Computed values

PET-OMat-S+D3(BJ) (machine-learned potential) gives AgZn2GaSe4 in I-42m (+1.2% [110] uniaxial strain) a strain energy per atom of 0.643 meV/atom and a uniaxial tensile stress (negative in compression) of 0.744 GPa.
GGA-PBEsol predicts that Zn5Ag in P4/mmm has an electronic density of states near the Fermi level (within about 0.2 eV) of 0.280 states/eV per atom, a ħω_p (directional average) of 9.308 eV, an unscreened plasma energy in the basal plane of 9.457 eV, an intraband plasma energy for polarisation parallel to the c axis of 9.002 eV, a mean ρ0 × λ over crystal directions of 7.856 10⁻¹⁶ Ω m² and an in-plane ρλ product of 7.637 10⁻¹⁶ Ω m².
DFT-LDA gives Cs2SeI4 in I4/mmm (-1.5% biaxial strain in the (001) plane) a strain energy per atom of 1.516 meV/atom and an average in-plane stress (tensile positive) of -0.337 GPa.
MS-PBEl gives Zr5Hg in P4/mmm a heat of formation of -0.12 eV/atom.
rVV10 gives oxygen in P42/mnm (1.5 GPa) (remark: without LO-TO splitting) a highest phonon wavenumber at q = 0 (without LO–TO splitting) of 1536 cm-1.
SevenNet-l3i5 (machine-learned potential) gives KRb3Br3ClF4 in Amm2 a shear modulus (VRH average) of 6.26 GPa, an aggregate Young's modulus Y (VRH) of 16.65 GPa, a highest zone-center phonon frequency of the computed cell of 320.7 cm-1, an energy relative to the composition-weighted average of KRb3Cl4F4 and KRb3Br4F4 in their Amm2 forms of -2.261 meV/atom, a Poisson's ratio νH in the Hill approximation of 0.331 and an aggregate compressional wave velocity VP of 2.766 km s⁻¹.
mBEEF predicts that LaScGa2 in P4/mmm (+1% [001] uniaxial strain) has a cell volume per atom of 22.5 Å³/atom.
r2SCAN meta-GGA predicts that aluminum monoxycarbide in I-42d has a hole conductivity effective mass (directional harmonic mean) of 1.310 m₀.
PET-OMAD-S (machine-learned potential) gives ordered CuGa0.5Al0.5O2 in Pmma a bulk modulus B0 of 170 GPa.
DFT-LDA predicts that Y2Ag2Sn in P2/m has an electronic density of states near the Fermi level (within about 0.4 eV) of 0.677 states/eV per atom.
GGA-PBEsol predicts that CdHg2BeTe4 in I-4 has a calculated smallest valence-to-conduction band gap at the same k-point of 0.440 eV.
r²SCAN+rVV10 predicts that ordered WS0.25Te1.75 in P3m1 (remark: doubtful: the gap is so narrow that the bands may be crossed or inverted) has a calculated smallest valence-to-conduction band gap at the same k-point of 0.197 eV.
r2SCAN meta-GGA gives HfW2AlN4 in P3m1 (at the lattice parameters of NbW2AlN4) an average nearest-neighbour interatomic distance of 1.942 Å and a mean bond length between the Hf site and its 4 nearest neighbours of 2.048 Å.
MACE-MPA-0 (machine-learned potential) gives TaCu2Al in P4mm a heat of formation of -0.14 eV/atom.
PET-MAD-S 1.6 (machine-learned potential) gives Sr4Mg2BiAsSb2 in Pm (at the lattice parameters of Ba4Mg2BiAsSb2) a lowest ω_opt(Γ) (< 0 if imaginary) of 38.11 cm-1.
BLYP predicts that HfZrRh6 in P4/mmm (on the lattice of HfNbRh6) has an electronic density of states near the Fermi level (within about 0.2 eV) of 0.916 states/eV per atom.
AM05 predicts that ordered SnCdS0.5Se1.5 in R3m (remark: doubtful: it includes the strain energy of another functional's geometry) has a heat of formation of -0.48 eV/atom.
GGA-PBEsol predicts that Fe5MoGe2 in P-4m2 has a heat of formation of -0.05 eV/atom.
HSE06 hybrid DFT predicts that Mn3V2O8 in P-1 has a net magnetic moment μ of 1.15 Bohr magnetons per atom.
r2SCAN meta-GGA predicts that ordered Zn0.5Hg0.5Se0.5Te0.5 in P3m1 ((001) plane strained biaxially by +3%, remaining dimensions unchanged) has a strain energy per atom of 16.34 meV/atom and an average in-plane stress (tensile positive) of 2.817 GPa.
DFT-LDA predicts that PbSnSe2 in P4/mmm (+1.6% biaxial strain in the (001) plane) has a calculated bandgap energy of 0.00 eV.
r2SCAN meta-GGA gives SnB2TiO6 in R-3 ((11-20) plane strained biaxially by +1.6%, remaining dimensions unchanged) a strain energy per atom of 4.853 meV/atom and an average in-plane stress (tensile positive) of 4.199 GPa.
WC gives ordered Hf0.5Ti0.5Ag in P4mm a cell volume per atom of 17.7 Å³/atom.
HSE06 hybrid DFT gives Cs3Na3P2 in R-3m a calculated smallest valence-to-conduction band gap at the same k-point of 1.075 eV.